## amorphous InGaZnO4 generated with a cooling rate of 3 K/ps, O atom (bonded to 1 In and 3 Ga; to 1 In and 2 Ga without the defect; 2.88 Å from the defect) at interstitial H (charge -1; as a hydroxyl; nearest metals In at 2.3 Å, Ga at 2.5 Å, In at 2.5 Å, Ga at 2.8 Å and Zn at 3.0 Å)
DFT-r2SCAN results
remark: such values missed their lab check; a learned potential made the glass; metals trap two of the electrons, and in HSE06 such forms are almost never as stable as charge +1
NQCC C_Q for ¹⁷O: 1.76 MHz
quadrupole asymmetry parameter η: 0.63

## alpha-quartz SiO2 (P3221), B on Si's site next to Mg on Si's site, charge 0, spin 1/2, about C1 symmetry, nucleus: Mg with 4 O at 1.82 to 2.25 Å, part of the defect, 2.12 Å from the atom with the most spin
DD-PBE0 on HSE06 geometries results
²⁵Mg NQCC: -25.3 MHz
spin density integrated over the atom's Voronoi cell: -0.003 electrons